First-principles data

1. MoReS6 (P4/m), at 2 GPa: DFT (PBE) mean atomic volume 20.4 Å3/atom
2. strontium aluminum tin oxide SrAl₂SnO₆ (R32, no. 155): MACE-MPA-0 (machine-learned potential) mean atomic volume 10.9 Å3/atom
3. aluminum bromide Al₄Br₇ (R3̄m, no. 166): PET-MAD-S 1.6 (machine-learned potential) mean atomic volume 32.4 Å3/atom
4. Pb2 Se1 Te1 (R3̄m, no. 166): DFT (PBEsol) mean atomic volume 30.8 Å3/atom
5. ZrSiSe4 (P-4m2), at 4 GPa: PET-OMat-S (machine-learned potential) mean atomic volume 22.1 Å3/atom
6. MoW2O9 (Cmmm): PET-OMat-S (machine-learned potential) mean atomic volume 15.5 Å3/atom
7. Ge3 Si2 Sn1 (I4̄m2, no. 119): DFT-LDA mean atomic volume 22.6 Å3/atom
8. PdAg4Cd2Au (R-3m): BLYP mean atomic volume 19.7 Å3/atom
9. iron cobalt boride FeCoB₂ (Amm2, no. 38): PET-OMat-S (machine-learned potential) mean atomic volume 7.9 Å3/atom
10. TiSiO4 (Ima2), at 3 GPa: DFT (PBE) mean atomic volume 17.4 Å3/atom
11. C1 Ge2 Si1 (P4̄m2, no. 115), (001) plane strained biaxially by -2%: revPBE+D3(BJ) mean atomic volume 15.7 Å3/atom
12. NdNiPdAl₃ intermetallic (P6₃/mmc, no. 194): PET-OMat-S (machine-learned potential) mean atomic volume 17.5 Å3/atom